DFT results

[r2SCAN] LiMnCrSe2 (P-4m2): formation energy = -0.9 eV per atom
[r²SCAN+U] Rb2ZnCrF6 (P4/mmm): energy above competing phases = 41 meV/atom